Simulation summary

## amorphous gallium zinc oxide with an atomic Ga:Zn ratio of 5:1, Ga atom (neighbours O at 1.90, 1.91, 1.94 and 1.95 Å; nearest metal Ga at 2.66 Å; 2.36 Å from the defect) at an O vacancy (charge +1; the missing O was bonded to 3 Ga; nearest metals Ga at 1.9 Å, Ga at 2.1 Å, Ga at 2.4 Å, Ga at 2.4 Å and Ga at 3.2 Å)
HSE06 on r2SCAN geometries results
remark: not checked against measurements; a learned potential made the glass; this method's Ga and In couplings were 30 to 70% too small in two measured radicals; the isotropic part lacks core polarization; this form is never the stable one in HSE06
A$_{iso}$(⁶⁹Ga): 995 MHz
⁶⁹Ga hyperfine tensor principal component with the smallest absolute value: 947 MHz
⁶⁹Ga HFC tensor principal value of intermediate magnitude: 951 MHz
⁶⁹Ga hyperfine tensor eigenvalue of greatest magnitude: 1088 MHz

## amorphous InGaZnO$_{4}$, Ga atom (neighbours O at 1.77, 1.79 and 1.88 Å; nearest metal Zn at 2.94 Å; 1.78 Å from the defect) at an O vacancy (charge +1; the missing O was bonded to 2 Ga and 1 Zn; nearest metals Ga at 1.8 Å, Ga at 1.8 Å, Zn at 2.4 Å, Ga at 3.9 Å and In at 3.9 Å)
HSE06 on r2SCAN geometries results
remark: not checked against measurements; a learned potential made the glass; this method's Ga and In couplings were 30 to 70% too small in two measured radicals; the isotropic part lacks core polarization; this form is never the stable one in HSE06
A$_{iso}$(⁶⁹Ga): 590 MHz
⁶⁹Ga hyperfine tensor principal component with the smallest absolute value: 538 MHz
⁶⁹Ga HFC tensor principal value of intermediate magnitude: 542 MHz
⁶⁹Ga hyperfine tensor eigenvalue of greatest magnitude: 691 MHz

## amorphous oxide with a metal composition of In:Ga:Zn = 2:3:1, Ga atom (neighbours O at 1.89, 1.89, 1.93, 2.00 and 2.11 Å; nearest metal Ga at 2.99 Å; 2.66 Å from the defect) at interstitial H (charge 0; as H on metal; nearest metals Zn at 1.8 Å, Ga at 2.6 Å, Ga at 2.7 Å, Ga at 2.9 Å and Zn at 3.1 Å)
DFT-r2SCAN results
remark: a learned potential made the glass; this method's Ga and In couplings were 30 to 70% too small in two measured radicals; the isotropic part lacks core polarization; this form is never the stable one in HSE06
A$_{iso}$(⁶⁹Ga): -27.4 MHz
⁶⁹Ga hyperfine tensor principal component with the smallest absolute value: -27.0 MHz
⁶⁹Ga HFC tensor principal value of intermediate magnitude: -27.4 MHz
⁶⁹Ga hyperfine tensor eigenvalue of greatest magnitude: -27.9 MHz

## amorphous gallium zinc oxide with an atomic Ga:Zn ratio of 1:1, Ga atom (neighbours O at 1.79, 1.84 and 1.89 Å; H at 1.70 Å; nearest metal Zn at 2.90 Å; 1.7 Å from the defect) at an O vacancy holding one H (charge 0; as H on metal; the missing O was bonded to 2 Ga and 2 Zn; nearest metals Zn at 1.9 Å, Ga at 2.1 Å, Ga at 2.1 Å, Zn at 2.3 Å and Zn at 3.2 Å)
HSE06 on r2SCAN geometries results
remark: not checked against measurements; a learned potential made the glass; this method's Ga and In couplings were 30 to 70% too small in two measured radicals; the isotropic part lacks core polarization; this form is never the stable one in HSE06
A$_{iso}$(⁶⁹Ga): 28.0 MHz
⁶⁹Ga hyperfine tensor principal component with the smallest absolute value: 25.2 MHz
⁶⁹Ga HFC tensor principal value of intermediate magnitude: 25.7 MHz
⁶⁹Ga hyperfine tensor eigenvalue of greatest magnitude: 33.2 MHz

## amorphous Ga$_{2}$O$_{3}$, Ga atom (neighbours O at 1.81, 1.85, 1.85 and 1.87 Å; nearest metal Ga at 2.90 Å; 4.75 Å from the defect) at an O vacancy holding one H (charge 0; as H on metal; the missing O was bonded to 3 Ga; nearest metals Ga at 1.7 Å, Ga at 1.8 Å, Ga at 2.1 Å, Ga at 3.4 Å and Ga at 3.4 Å)
LAK on r2SCAN geometries results
remark: not checked against measurements; a learned potential made the glass; the isotropic part lacks core polarization; this form is never the stable one in HSE06
A$_{iso}$(⁶⁹Ga): 35.1 MHz
⁶⁹Ga hyperfine tensor principal component with the smallest absolute value: 33.0 MHz
⁶⁹Ga HFC tensor principal value of intermediate magnitude: 33.1 MHz
⁶⁹Ga hyperfine tensor eigenvalue of greatest magnitude: 39.2 MHz

## amorphous gallium zinc oxide with an atomic Ga:Zn ratio of 2:1, Ga atom (neighbours O at 1.86, 1.89, 1.91, 1.91 and 2.29 Å; nearest metal Ga at 2.83 Å; 4.52 Å from the defect) at an O vacancy (charge +1; the missing O was bonded to 2 Ga and 1 Zn; nearest metals Zn at 1.9 Å, Ga at 1.9 Å, Ga at 2.5 Å, Ga at 3.1 Å and Ga at 3.2 Å)
HSE06 on r2SCAN geometries results
remark: not checked against measurements; a learned potential made the glass; this method's Ga and In couplings were 30 to 70% too small in two measured radicals; the isotropic part lacks core polarization; this form is never the stable one in HSE06
A$_{iso}$(⁶⁹Ga): 44.2 MHz
⁶⁹Ga hyperfine tensor principal component with the smallest absolute value: 42.4 MHz
⁶⁹Ga HFC tensor principal value of intermediate magnitude: 42.7 MHz
⁶⁹Ga hyperfine tensor eigenvalue of greatest magnitude: 47.4 MHz

## amorphous In-Ga-Zn oxide (In:Ga:Zn = 1:1:2), Ga atom (neighbours O at 1.82, 1.83 and 1.84 Å; nearest metal Zn at 2.82 Å; 1.81 Å from the defect) with the most spin in its sphere at an O vacancy holding one H (charge 0; as H on metal; the missing O was bonded to 1 Ga and 3 Zn; nearest metals Zn at 1.8 Å, Ga at 1.8 Å, Zn at 2.9 Å, Zn at 3.4 Å and Zn at 3.4 Å)
DFT-r2SCAN results
remark: not checked against measurements; a learned potential made the glass; this method's Ga and In couplings were 30 to 70% too small in two measured radicals; the isotropic part lacks core polarization; this form is never the stable one in HSE06
A$_{iso}$(⁶⁹Ga): 914 MHz
⁶⁹Ga hyperfine tensor principal component with the smallest absolute value: 855 MHz
⁶⁹Ga HFC tensor principal value of intermediate magnitude: 859 MHz
⁶⁹Ga hyperfine tensor eigenvalue of greatest magnitude: 1028 MHz

## amorphous In-Ga oxide (In:Ga = 1:5), Ga atom (neighbours O at 1.83, 1.83, 1.85 and 1.97 Å; nearest metal Ga at 3.04 Å; 4.5 Å from the defect) at an O vacancy holding two H (charge +1; as H2; the missing O was bonded to 3 Ga; nearest metals Ga at 2.2 Å, Ga at 2.2 Å, Ga at 2.5 Å, In at 3.5 Å and Ga at 3.7 Å)
LAK on r2SCAN geometries results
remark: not checked against measurements; a learned potential made the glass; it may ionize in a larger cell; the isotropic part lacks core polarization; this form is never the stable one in HSE06
A$_{iso}$(⁶⁹Ga): 46.0 MHz
⁶⁹Ga hyperfine tensor principal component with the smallest absolute value: 44.3 MHz
⁶⁹Ga HFC tensor principal value of intermediate magnitude: 44.4 MHz
⁶⁹Ga hyperfine tensor eigenvalue of greatest magnitude: 49.2 MHz